[rMS-RPBEl] PdTeI in P42/mmc: theoretical band gap = 0.00 eV
[HSE03] Ti4Ru in R-3m: theoretical band gap = 0.00 eV